HSE06 hybrid DFT run on tetragonal Cu₄SnSb (P4mm, No. 99) finished: volume per atom = 16.2 Å3/atom